Computed values

formula  symmetry  system  theory  difference between the largest and the smallest expansion along the cell's axes, from 300 K to 1600 K, in dynamics under a potential corrected by DFT [10⁻⁶/K]
Nb4AlSb2 (niobium aluminum antimonide)  I4/mcm  temperature: 1600  PET-MAD corrected by r2SCAN  1.3